When GeHgSe₂ [R3m, no. 160] is calculated with r2SCAN+rVV10, the crystallographic density Dx is 6.782 g/cm^3, the mean nearest-neighbor separation is 2.589 Å, the cell length a is 3.981 Å, the unit cell dimension c is 23.07 Å and the mean Ge-site bond distance (CN = 4) is 2.595 Å. When TiCuB [Cmcm, no. 63] is calculated with PBEsol, the enthalpy of formation is -0.6 eV per atom. We ran PET-OMat-S (machine-learned potential) on Ta₂CuRuNi₂Ga₂ [C222, no. 21] (remark: without LO-TO splitting) and found that its highest-frequency Γ mode without LO–TO splitting is 239 cm^-1. We ran r²SCAN on PdTl2Cl6 [Fm-3m] and found that its lowest optical-branch frequency at the BZ center (negative for an imaginary mode) is 30.05 cm^-1 and its double refraction (ne − no) is 0.000. We ran PBEsol on Ti₂MoGa [P4/mmm, no. 123] and found that its B0 is 154 GPa. We ran WC on ScNbO4 [P21/c] (remark: doubtful: it includes the strain energy of another functional's geometry) and found that its enthalpy of formation is -3.1 eV per atom. We ran r²SCAN on GeCSi6 [Pm] and found that its mean interatomic distance between germanium and its 4 nearest neighbouring atoms is 2.295 Å and its mean interatomic distance between carbon and its 4 nearest neighbouring atoms is 2.047 Å. We ran PBEsol on LiSr₂AsO [P4/mmm, no. 123] and found that its B0 is 57 GPa. When Cs₂Na₂SeTe [P4mm, no. 99] is calculated with SCAN, the average volume per atom is 37 Å^3/atom. We ran LDA on Sr₂Mg₂SeS₃ [Pmm2, no. 25] and found that its orientationally averaged effective hole mass (harmonic average) is 0.508 mₑ. When KTlS [P3m1] is calculated with MACE-MPA-0 (machine-learned potential) (remark: without LO-TO splitting), the highest-frequency Γ mode without LO–TO splitting is 189 cm^-1. When Cs₂AuAs [Cmcm, no. 63] is calculated with PBEsol (remark: without LO-TO splitting), the highest-frequency Γ mode without LO–TO splitting is 206 cm^-1. When NbZn2Mg [P4/mmm] (on the lattice of NbZn2Al) is calculated with r²SCAN, the ρ(300 K) is 13 μΩ cm. When MoN2 [P-6m2] is calculated with r²SCAN, the lowest optical-branch frequency at the BZ center (negative for an imaginary mode) is 572.0 cm^-1, the mean κ_lat (T = 300 K) is 156.6 W/mK, the lattice contribution to the thermal conductivity normal to the c axis at 300 K is 144.5 W/mK, the κL along the c axis at 300 K is 180.8 W/mK and the orientation-averaged phonon thermal conductivity at 300 K for isotopically pure material is 214.8 W/mK. When Rb₂MgCdF₆ [Fm3̄m, no. 225] (+2.25% biaxial strain in the (001) plane) is calculated with PBEsol, the strain energy per atom is 5.976 meV atom⁻¹ and the mean in-plane stress σ∥ (positive = tensile) is 2.688 GPa. We ran WC on BaPdTe [F-43m] and found that its average volume per atom is 29 Å^3/atom.